Simulation summary

Within RPBE//rev-vdW-DF2, Ir(CH2CHCH2)(CO)3(ads) → Ir(CH2CCH2)(CO)3(ads) + H(ads) on Si-terminated IrSi(011) (axes b < a < c) is found to have an activation energy from the adsorbed reactant of 1.48 eV and an apparent activation energy relative to the gas-phase reactant of 0.46 eV.

Within r2SCAN-D4//ωB97X-D3(BJ), the gas-phase dissociation PdCp(allyl) → PdCp + allyl (remark: not checked against measurements; a structure keeps a stray imaginary mode) is found to have a bond strength (BDE, 0 K) of 3.10 eV.

Fe on the Al site (FeAl) in alpha-Al2O3 (R-3c, rhombohedral) (charge +2, spin 3/2, about C3 symmetry, nucleus: O with 3 Al at 1.90 to 2.03 Å and 1 Fe at 1.91 Å, 1.91 Å from the atom with the most spin, mean of 3 alike) was studied in PBEsol on HSE06 geometries, where its a_iso(¹⁷O) equals -1.49 MHz, its uniaxial hyperfine constant b of the oxygen-17 nucleus (A∥ = a + 2b) equals 2.59 MHz, its oxygen-17 quadrupole coupling constant (QCC) equals -4.63 MHz and its integrated spin magnetization in the atom's Voronoi volume equals 0.009 electrons.

vapor-phase GaH2(AsH3) splitting into neutral GaH2 and AsH3 fragments was studied in B2GP-PLYP-D3(BJ)//ωB97X-D3(BJ) (remark: not checked against measurements), where its bond strength (BDE, 0 K) equals 0.40 eV.

Within r2SCAN, Ta (Im-3m, cubic) (stretched along [100] with all other stress components relaxed to a constant 2 GPa hydrostatic tension, stress and strain in excess of their hydrostatic values) is found to have a [010] lateral strain at a longitudinal tensile strain of 15% of -4.9 %, a [010] lateral strain at a longitudinal tensile strain of 16.4% of -5.4 %, a [010] lateral strain at a longitudinal tensile strain of 17.5% of -5.7 %, a [010] lateral strain at a longitudinal tensile strain of 18.1% of -6.0 %, a [010] lateral strain at a longitudinal tensile strain of 18.8% of -6.2 % and a [010] lateral strain at a longitudinal tensile strain of 20% of -6.7 %.

Within r2SCAN, Ba-doped polar orthorhombic Hf0.5Zr0.5O2 (Pca2₁) with Ba on 6.25% of cation sites and charge-compensating vacancies on 3.12% of O sites (film orientation (001), -2% biaxial strain, Hf15Zr15Ba2O62 simulation cell, one quasi-random structure) (remark: not checked against measurements) is found to have a direction-averaged clamped-strain static permittivity of 22.5, a through-thickness static dielectric constant at fixed strain of 25.9, an average ion-clamped dielectric constant ε∞ of 4.83, an εaa(0) at fixed strain, a being the long axis of 20.0, a clamped static relative permittivity along b of 21.8 and a static dielectric constant along the polar c axis at fixed strain of 25.9.

B_Si in ScSi(010) (Sc-terminated, site depth 5.4 Å) (axes c < a < b) was studied in RPBE on rescaled rev-vdW-DF2 geometries (remark: the same calculation in rev-vdW-DF2 missed its lab check on pure metals; run without spin, though it may be magnetic), where its ΔE for host + BH3(g) → host with B in place of one Si + 3/2 H2(g) + Si(s) equals 0.15 eV.

S on the C site (SC) in 4H-SiC (at a hexagonal (h) C lattice site, total spin moment 1 μB in the +1 charge state and 0 μB in the 0 charge state) was studied in HISS (remark: such barriers missed their lab check, and real ones can be far lower), where its non-radiative electron-capture barrier by Marcus theory, starting from charge state +1 equals 0.00 eV.

Within r2SCAN+rVV10, a C atom (bonded to H, 2 C and Zr; C-C 1.41 to 1.42 Å, C-Zr 2.56 Å; one of 4 alike) of gaseous methoxo(methyl)bis(methylcyclopentadienyl)zirconium (Zr(MeCp)2Me(OMe)) (free molecule) is found to have a C–H bond length of 1.08 Å.

Within optB88-vdW//r2SCAN+rVV10, the reaction [C4H9S]* + SiH3(NiPr2) → NiPr2* + [C4H9S]SiH3 (SiH3(NiPr2) = (diisopropylamino)silane) at a full inhibitor layer of butanethiol (bound by BuSH → C4H9S* + ½ H2; 5.9 per nm²) on bare Mo(110) (1.54 nm² cell) (remark: not checked against measurements; from a constrained structure, not a true saddle) is found to have a TS energy relative to separated reactants of 7.45 eV and an activation barrier from the adsorbed state of 8.02 eV.

C on the O site neighboring an O-site vacancy (CO–VO) in monoclinic Ga2O3 (charge +2, at a 3-fold site of O and a 4-fold site of O, C1 symmetry, local vibrational mode: the only one) was studied in r2SCAN (remark: the structure may be metastable in r2SCAN; may lie within the host's longitudinal optical band), where its fraction of the mode's kinetic energy localized on the defect's C atom equals 0.86, its kinetic energy distribution (KED) fraction for one gallium atom 1.95 Å from the defect's carbon equals 0.03 and its fraction of the mode's kinetic energy on one O atom 1.57 Å from the defect C atom equals 0.03.

Within r2SCAN, C on the O site neighboring an O-site vacancy (CO–VO) in monoclinic HfO2 (P21/c, monoclinic) (lowest-energy structure taken separately for each charge) (remark: not checked against measurements) is found to have a V_rel (q = 0) of 5.4 Å³, a strain derivative of the formation energy in charge state 0 under tensile biaxial strain in the (001) plane of -42 meV/% and a strain derivative of the defect formation energy under uniaxial tension along [100], charge state 0 of -40 meV/%.